Simulation summary

Task: estimate the LDA result for ML NbOBr₂ (structure type: NbOI₂) (at +2% biaxial strain, in a form with no polar shift, on the polar form's lattice) (remark: not checked against measurements).
Answer: energy relative to the polar phase 40.34 meV per 8-atom cell